Calculations on the reaction MoF6 → MoF5* + F* at a full inhibitor layer of acetic acid (bound by AcOH + NH2* → C2H3O2* + NH3; 4.3 per nm²), less one molecule per cell, on amorphous Si3N4 with 4.3 NH2 and 4.3 NH per 100 Å² of surface (1.16 nm² cell, gas at 10 Pa) with transition-state theory on r2SCAN+rVV10 (remark: not checked against measurements; its edge-sharing tetrahedra may be unusually reactive; one patch of a glass that a learned potential made; the product can fall back, so it assumes a further step that takes 1 s; the slab has a lower form; with estimated vibrations) yield a log₁₀ of the net reaction rate per surface site (s⁻¹) at 250 °C, side reactions ignored of -1.4, a log₁₀ of the net reaction rate per surface site (s⁻¹) at 400 °C, side reactions ignored of -4.1 and a log₁₀ of the net reaction rate per surface site (s⁻¹) at 550 °C, side reactions ignored of -5.9. With LAK on r2SCAN geometries, we obtain for an O atom (bonded to 2 In and 1 Zn; 3.36 Å from the defect) at an O vacancy (charge +2; the missing O was bonded to 2 In and 1 Ga; nearest metals Ga at 2.1 Å, In at 2.4 Å, In at 2.8 Å, Ga at 3.5 Å and In at 3.8 Å) in amorphous phase of InGaZnO4 (270 K/ps quench) (remark: such values missed their lab check; a learned potential made the glass; includes a lasting rearrangement of the glass) a ¹⁷O NMR quadrupolar coupling parameter C_Q of 5.29 MHz. Calculations on an individual Mo ad-atom on Mo(110) whose topmost layer has one in four atoms replaced by Si with RPBE (remark: not checked against measurements; the added element's arrangement is assumed) yield a lowest-barrier direction's hop activation energy of 0.813 eV and an exchange-mechanism migration barrier of the adatom at the surface of 0.758 eV. With r2SCAN+rVV10, we obtain for SiCl4 adsorbate on the clean (10-10) surface of ruthenium (coverage 1.09 per nm², intact) (remark: at best metastable, as a reacted form is lower in r2SCAN+rVV10) a distortion energy of the surface on adsorption of 0.21 eV, an adsorbate contribution to the deformation energy of 5.34 eV, a ΔE_int of the deformed adsorbate and slab of -8.59 eV, an Ec^nl contribution to E_ads of -0.77 eV, a zero-point energy change upon adsorption (ΔZPE) of -0.03 eV and a highest adsorbate harmonic frequency of 377 cm^-1.